First-principles data

| compound | space group | system | method | RPBE E_ads(NH3, molecular) [eV] |
|---|---|---|---|---|
| Be2Al3As3Te2 | Imm2 | (100) surface | RPBE | -1.15 |
| Sc2CO(100) | I41/amd, #141 | - | RPBE | -0.46 |
| CaZr3C2N2(01-18) | R-3m, #166 | - | RPBE | -0.43 |
| Sr19In13(001) | P4/m, #83 | - | RPBE | -0.52 |
| La8Sn3BiON2F(101) | P21, #4 | - | RPBE | -0.70 |
| LuNi4Ag(111) | F-43m, #216 | - | RPBE | -0.23 |